With r²SCAN+DMFT at 600 K with a fixed double counting, we obtain for Li23PdTe12 (Pmm2) (double counting: fixed, bands: r2scan, kelvin: 600) a percentage of magnetic-ion-derived states at the poorer edge of the DMFT gap E_g, reported as 0 if E_g is zero or set by a wide band of 0.00 %.